Q: What does DD-RSH-CAM give for substitutional palladium on the aluminum site in zinc blende AlP [F-43m]?
A: The d$_{min}$(Pd–P), q = +1 is 2.33 angstrom, the off-center displacement of Pd (charge state +1) is 0.24 angstrom, the d$_{min}$(Pd–P), q = -1 is 2.36 angstrom, the off-center displacement of Pd (charge state -1) is 0.17 angstrom, the d$_{min}$(Pd–P), q = -2 is 2.36 angstrom and the off-center displacement of Pd (charge state -2) is 0.06 angstrom.